DFT results

crystal	space group	theory	remark	ratio of bulk to shear moduli (K/G)	speed of longitudinal sound waves [km s⁻¹]	transverse elastic wave velocity v_t [km s⁻¹]	average sound speed v_avg [km s⁻¹]	Debye temperature (Θ_D) [K]	minimum lattice thermal conductivity [W m-1 K-1]
Hf2Pd3Zn2	C2/m	r²SCAN	metallic, and in good metals electrons carry most of the heat	2.91	4.11	1.99	2.24	261	0.69
MgIn4Sn5	P4/mmm	r²SCAN	metallic, and in good metals electrons carry most of the heat	9.21	2.80	0.86	0.98	98	0.29
Sr2PdAgIn4	Amm2	r²SCAN	metallic, and in good metals electrons carry most of the heat	2.04	3.37	1.83	2.05	207	0.45
TiTa6Mo2	C2/m	r²SCAN	metallic, and in good metals electrons carry most of the heat	2.83	4.56	2.24	2.51	289	0.75
Ba3MgRu2O9	P-3m1	r²SCAN	-	1.66	6.27	3.63	4.02	509	1.4
Y2NiSn6	Cmmm	r²SCAN	metallic, and in good metals electrons carry most of the heat	1.56	4.21	2.47	2.74	282	0.61
Mg2GaNbN4	Pmn2_1	r²SCAN	-	2.22	7.32	3.88	4.34	555	1.5
AgZnCr4S8	F-43m	r²SCAN	metallic, and in good metals electrons carry most of the heat	3.65	5.46	2.45	2.76	312	0.83